Computed values

When an O–B defect pair (O(As)–B(Ga)) in GaAs (gallium arsenide) (charge state -1, Cs symmetry) is calculated with HSE06 at r2SCAN's lattice, the d(O–B) at the defect (64-atom host supercell, 1 k-point) is 1.306 Å.